DFT results

Crystal; System; Method; Remark; Binding energy offset of the hafnium 4f7/2 photoemission peak from the substrate's own peak [eV]
F-terminated amorphous HfO2 (6.7 F nm⁻²); "surface Hf atom (bonded to 5 O, and to F of the adsorbate; 4.0 Å below the adsorbate-free surface's top heavy atom) beside reacted XeF2 (split into Xe (with no bond to the surface) and 2 × F (on Hf)), coverage 0.84 per nm²"; PBEsol ΔSCF on r2SCAN+rVV10 geometries; "its lab check passed, but had no case like this; one small patch, and a learned potential made the glass; the surface is metastable, as it has a lower form; other products may be lower; less sure for a transition metal in a compound"; 0.39